U-Pb compound UPb (space group #221) by DFT (PBEsol) -> D(E) averaged from about 0.2 eV below to about 0.2 eV above EF 2.522 states/eV per atom, average Fermi velocity 1.450 10⁵ m/s, near-EF spin polarization 71.96 %, largest local spin magnetic moment μ_spin 2.632 Bohr magnetons
Sr3Zn4Si2 (space group C2/m), at 6 GPa by WC -> D(E) averaged from about 0.2 eV below to about 0.2 eV above EF 0.374 states/eV per atom
NbTa4PtAl2 (space group Pm) by rVV10 (remark: doubtful) -> D(E) averaged from about 0.2 eV below to about 0.2 eV above EF 0.598 states/eV per atom
W-Ta-Ag compound WTa₅Ag₂ (space group #115) by DFT (PBEsol) -> D(E) averaged from about 0.2 eV below to about 0.2 eV above EF 1.395 states/eV per atom, G_VRH 57.03 GPa, Young's modulus (Voigt–Reuss–Hill average) 156.9 GPa, stiffness matrix element C11 386.1 GPa, stiffness matrix element C12 116.2 GPa, stiffness matrix element C13 119.6 GPa
W-Ru compound W₂Ru (space group #164), on the lattice of V2Ru by rVV10 -> D(E) averaged from about 0.2 eV below to about 0.2 eV above EF 0.913 states/eV per atom
titanium ruthenium antimonide Ti₃Ru₄Sb (space group #166), on the lattice of Sc3Ru4Sb by r2SCAN meta-GGA -> D(E) averaged from about 0.2 eV below to about 0.2 eV above EF 1.094 states/eV per atom
Y-Pt-In compound Y₂Pt₂In (space group #127), +3% biaxial strain in the (001) plane, other dimensions held by r2SCAN meta-GGA (remark: doubtful) -> D(E) averaged from about 0.2 eV below to about 0.2 eV above EF 0.482 states/eV per atom
cadmium strontium iridium oxide CdSr₂IrO₅ (space group #71) by LAK -> D(E) averaged from about 0.2 eV below to about 0.2 eV above EF 0.240 states/eV per atom
Sc-Ir-Rh compound ScIrRh₂ (space group #123) by HSE06 hybrid DFT -> D(E) averaged from about 0.2 eV below to about 0.2 eV above EF 0.657 states/eV per atom, average Fermi velocity 5.175 10⁵ m/s
W2MnRu3 (space group P4/mmm) by r2SCAN meta-GGA (remark: not the ground state) -> D(E) averaged from about 0.2 eV below to about 0.2 eV above EF 0.840 states/eV per atom, near-EF spin polarization 24.99 %
Ti₆CSe₂ (space group #12) by DFT-LDA -> D(E) averaged from about 0.2 eV below to about 0.2 eV above EF 0.744 states/eV per atom
La₂Ag₂AlInGa₄ (space group #25) by HSE06 hybrid DFT -> D(E) averaged from about 0.2 eV below to about 0.2 eV above EF 0.219 states/eV per atom, G_VRH 38.25 GPa, Young's modulus (Voigt–Reuss–Hill average) 98.05 GPa, isotropic Poisson ratio (VRH) 0.282, polycrystalline longitudinal elastic wave velocity vl 4.231 km s⁻¹, polycrystalline transverse sound velocity 2.332 km s⁻¹
V-Rh compound V₂Rh₃ (space group #139), on the lattice of V2Pd3 by MS0 -> D(E) averaged from about 0.2 eV below to about 0.2 eV above EF 1.203 states/eV per atom
Hf2S (space group P63/mmc), +2.25% shear strain between [0001] and [11-20] by BLYP (remark: doubtful) -> D(E) averaged from about 0.2 eV below to about 0.2 eV above EF 0.465 states/eV per atom
HfSnSe2Te2 (space group P3m1), at 1.5 GPa by DFT-LDA -> D(E) averaged from about 0.2 eV below to about 0.2 eV above EF 0.236 states/eV per atom
Ca-Mg-Ni-Ga compound CaMgNiGa₂ (space group #123), at 3 GPa by LAK -> D(E) averaged from about 0.2 eV below to about 0.2 eV above EF 0.437 states/eV per atom
Ag-Au-Pb compound AgAu₂Pb (space group #36) by N12 (remark: doubtful) -> D(E) averaged from about 0.2 eV below to about 0.2 eV above EF 0.365 states/eV per atom
RuCu3Al5 (space group I-4m2) by TM -> D(E) averaged from about 0.2 eV below to about 0.2 eV above EF 0.475 states/eV per atom
lutetium copper oxide LuCuO₃ (space group #221), on the lattice of LaCuO3 by TM -> D(E) averaged from about 0.2 eV below to about 0.2 eV above EF 0.221 states/eV per atom
Cu3Se2 (space group R32), at 4 GPa by HSE06 hybrid DFT -> D(E) averaged from about 0.2 eV below to about 0.2 eV above EF 0.507 states/eV per atom
Sc₄STe₅ (space group #12) by DFT (PBEsol) -> D(E) averaged from about 0.2 eV below to about 0.2 eV above EF 0.303 states/eV per atom
Nb-Mo-Pt-Al compound NbMo₂Pt₂Al₄ (space group #21), at 4 GPa by r2SCAN+SOC -> D(E) averaged from about 0.2 eV below to about 0.2 eV above EF 0.704 states/eV per atom
Mn3Fe2Ni2 (space group Imm2), at 15 GPa by HSE06 hybrid DFT -> D(E) averaged from about 0.2 eV below to about 0.2 eV above EF 0.261 states/eV per atom, near-EF spin polarization -30.62 %, largest local spin magnetic moment μ_spin 3.607 Bohr magnetons
Na2ScTiS4 (space group P2/m) by DFT (PBEsol) (remark: doubtful) -> D(E) averaged from about 0.2 eV below to about 0.2 eV above EF 0.465 states/eV per atom
rhodium germanide Rh₅Ge (space group #12), at 3 GPa by r2SCAN meta-GGA -> D(E) averaged from about 0.2 eV below to about 0.2 eV above EF 1.098 states/eV per atom
hafnium cobalt nickel silicide Hf₂Co₃NiSi₄ (space group #21) by HISS -> D(E) averaged from about 0.2 eV below to about 0.2 eV above EF 0.314 states/eV per atom
Pd-Al compound PdAl (space group #198) by DFT-LDA -> D(E) averaged from about 0.2 eV below to about 0.2 eV above EF 0.269 states/eV per atom
GdPt3Ge (space group P4mm), on the lattice of ScPt3Ge by PBEsol+SOC -> D(E) averaged from about 0.2 eV below to about 0.2 eV above EF 0.461 states/eV per atom, largest local spin magnetic moment μ_spin 6.725 Bohr magnetons, maximum on-site orbital magnetic moment (absolute value) 0.062 Bohr magnetons
Ti-Cu compound Ti₃Cu (space group #221) by BLYP -> D(E) averaged from about 0.2 eV below to about 0.2 eV above EF 1.717 states/eV per atom, average Fermi velocity 1.678 10⁵ m/s
YV2Ru3 (space group P4/mmm), at 9 GPa by DFT (PBEsol) -> D(E) averaged from about 0.2 eV below to about 0.2 eV above EF 0.896 states/eV per atom
SnGe2S4Te2 (space group Cm), on the lattice of Ti2SnS4Te2 by MS-PBEl -> D(E) averaged from about 0.2 eV below to about 0.2 eV above EF 0.246 states/eV per atom
Au-Zn-Sn compound AuZn₂Sn (space group #123) by HSE06 hybrid DFT -> D(E) averaged from about 0.2 eV below to about 0.2 eV above EF 0.285 states/eV per atom, average Fermi velocity 13.53 10⁵ m/s